[WC] CrB-type tantalum monoboride: electronic density of states near the Fermi level (within about 0.2 eV) = 0.214 states/eV per atom, average Fermi velocity = 6.505 10⁵ m/s